Compound; Space group; Method; Net moment [μB/atom]
SnTe5; P2/m, monoclinic; r2SCAN+rVV10; 0.00
beta-lithium antimonide; -; r2SCAN+rVV10; 0.00
Ag8As8O32SnSr7; P1, triclinic; HSE06 hybrid DFT; 0.00
Co3FeGe; R-3m, rhombohedral; r2SCAN meta-GGA; 1.45